Task: estimate the r2SCAN result for Co at the Σ9 (114)[1-10] symmetric tilt grain boundary in fcc Ir (substituting for Ir, 0.8 solute atoms per nm²) (remark: a lower structure may exist; the functionals differ on the solute's moment).
Answer: local magnetic moment on the Co solute 1.85 Bohr magnetons